Simulation summary

When Ti_S defect in a free-standing 2H-WS2 monolayer is calculated with HSE06 hybrid DFT (remark: such values missed their lab check), the transition level ε(+/0) measured from the VBM is 0.46 eV, the transition level ε(+/0) measured down from the CBM is 1.91 eV, the ε(+1/0) − E_vac is -5.66 eV, the transition level ε(0/-) measured from the VBM is 2.22 eV, the transition level ε(0/-) measured down from the CBM is 0.14 eV and the ε(0/-1) − E_vac is -3.90 eV.